Calculated properties

Q: What does LDA give for a substitutional rhenium atom (ReGe) (site 1 of 2) in germanium-III (1 in 48) (remark: doubtful: the moment doesn't fit the electron count, so bands are partly filled on this k-mesh)?
A: The theoretical energy separation between the highest filled and lowest empty states is 0.000 eV.

Q: What does PBEsol give for a neutral phosphorus vacancy (VP) (next to 3 Al and 1 Ga) in monoclinic In2GaAl3P6 [No. 6] (24-atom cell)?
A: The theoretical energy separation between the highest filled and lowest empty states is 0.000 eV.

Task: estimate the vdW-DF2 result for iridium substituting for indium (IrIn) in corundum-type indium(III) oxide (1 in 12).
Answer: theoretical energy separation between the highest filled and lowest empty states 0.000 eV

Q: What does AM05 give for a neutral lanthanum vacancy (VLa) in orthorhombic LaAsS [No. 62] (48-atom cell)?
A: The theoretical energy separation between the highest filled and lowest empty states is 0.000 eV.